gas-phase dissociative ionization e⁻ + AlMe(OMe)2 → AlMe(OMe)⁺ + OCH3 + 2 e⁻; ωB97M-V//ωB97X-D3(BJ) (remark: not checked against measurements); thermodynamic threshold (T = 0 K): 11.20 eV
dissociative attachment process e + GeH3I → I + GeH3⁻ in the gas phase; B2GP-PLYP-D3(BJ)//ωB97X-D3(BJ) (remark: not checked against measurements); thermodynamic threshold (T = 0 K): 1.33 eV
gas-phase electron-impact dissociative ionization Rh(CO)(NH3) + e⁻ → CO⁺ + Rh(NH3) + 2e⁻; CCSD(T)//ωB97X-D3(BJ) (remark: not checked against measurements; spin-contaminated); thermodynamic threshold (T = 0 K): 16.74 eV
gas-phase electron-impact dissociative ionization SnCl2(OH) + e⁻ → OH⁺ + SnCl2 + 2e⁻; r2SCAN-D4//ωB97X-D3(BJ) (remark: not checked against measurements); thermodynamic threshold (T = 0 K): 14.94 eV
gas-phase dissociative ionization e⁻ + SiH(NMe2)2 → SiH(NMe2)⁺ + NMe2 + 2 e⁻; CCSD(T)//ωB97X-D3(BJ) (remark: not checked against measurements); thermodynamic threshold (T = 0 K): 10.27 eV
the gas-phase dissociative electron attachment e⁻ + phenol → C6H5O⁻ (SMILES Oc1[c]cccc1) + H; CCSD(T)//ωB97X-D3(BJ) (remark: not checked against measurements); thermodynamic threshold (T = 0 K): 3.10 eV
gas-phase dissociative electron attachment e⁻ + WCpH2 → WH2⁻ + Cp; r2SCAN-D4//ωB97X-D3(BJ) (remark: not checked against measurements; a ground state's spin is unsure); thermodynamic threshold (T = 0 K): 3.30 eV
gas-phase dissociative ionization e⁻ + Ni(MeCp)H → NiH + MeCp⁺ + 2 e⁻; r2SCAN-D4//ωB97X-D3(BJ) (remark: not checked against measurements; a ground state's spin is unsure); thermodynamic threshold (T = 0 K): 10.87 eV
gas-phase dissociative electron attachment e⁻ + CoCp(NH3) → Co(NH3) + Cp⁻; B2GP-PLYP-D3(BJ)//ωB97X-D3(BJ) (remark: not checked against measurements; a ground state's spin is unsure); thermodynamic threshold (T = 0 K): 2.12 eV
the gas-phase dissociative electron attachment e⁻ + W(NtBu)2(NMe2) → W(NtBu)2 + NMe2⁻; PBE0-D3(BJ)//ωB97X-D3(BJ) (remark: not checked against measurements); thermodynamic threshold (T = 0 K): 3.50 eV
gas-phase dissociative electron attachment e⁻ + CuCp(SMe2) → Cu(SMe2)⁻ (as loosely held pieces) + Cp; r2SCAN-D4//ωB97X-D3(BJ) (remark: not checked against measurements; a ground state's spin is unsure); thermodynamic threshold (T = 0 K): 2.66 eV
gas-phase dissociative electron attachment e⁻ + Si(OtBu)2 → Si(OtBu)⁻ + OtBu; PBE0-D3(BJ)//ωB97X-D3(BJ) (remark: not checked against measurements); thermodynamic threshold (T = 0 K): 4.06 eV
gas-phase ion-pair formation e⁻ + AlH3(py) → AlH3⁻ + pyridine⁺ + e⁻, py: pyridine; ωB97M-V//ωB97X-D3(BJ) (remark: not checked against measurements); thermodynamic threshold (T = 0 K): 10.10 eV
the gas-phase ion-pair formation e⁻ + CoCp(CO)(NH3) → CoCp(NH3)⁻ (as loosely held pieces) + CO⁺ + e⁻; PBE0-D3(BJ)//ωB97X-D3(BJ) (remark: not checked against measurements; the double hybrid and the other functionals disagree; a ground state's spin is unsure; a structure keeps a stray imaginary mode); thermodynamic threshold (T = 0 K): 15.69 eV
dissociative attachment process e + GeH(OH) → H + Ge(OH)⁻ in the gas phase; r2SCAN-D4//ωB97X-D3(BJ) (remark: not checked against measurements); thermodynamic threshold (T = 0 K): 2.05 eV
gas-phase dissociative electron attachment e⁻ + Te(NMe2)(OH) → Te(OH) + NMe2⁻; ωB97M-V//ωB97X-D3(BJ) (remark: not checked against measurements); thermodynamic threshold (T = 0 K): 1.47 eV